{"formula": "Cu2GaAlTe4", "sg": "I-42m", "case": "(101) surface, ending in Te over Cu, Te and Al, from the bulk band edges", "xc": "r2SCAN+rVV10", "ionization energy [eV]": 5.4}
{"formula": "Ca3V2O8", "sg": "C2/m", "case": "(0 0 1) surface, Ca termination above 3 O, from the bulk band edges", "xc": "r2SCAN", "ionization energy [eV]": 4.6}
{"formula": "Ba3NiRu2O9", "sg": "P63/mmc", "case": "(10-10) surface, ending in half a plane of Ba2Ni2 over O, from the bulk band edges", "xc": "HSE06", "ionization energy [eV]": 5.0}
{"formula": "cotunnite-type PbBr2", "case": "(0 0 1) surface, Br termination above Pb, from the bulk band edges", "xc": "HSE06", "ionization energy [eV]": 7.0}